First-principles data

F diffusion along the coherent interface of Ir(111) with Ru(0001), coincidence lattice with 1:1 surface cells, θ = 0°, ε(Ru) = 0.5%, 0.5% / RPBE (remark: the same calculation in r2SCAN missed its lab check; an idealized interface) / F_Ir–V_Ir pair migration barrier along [-101]: 2.36 eV / F_Ir–V_Ir pair migration barrier along [1-21]: 2.36 eV / fluorine interstitial migration energy in the [-101] direction: 0.92 eV / fluorine interstitial migration energy in the [1-21] direction: 0.92 eV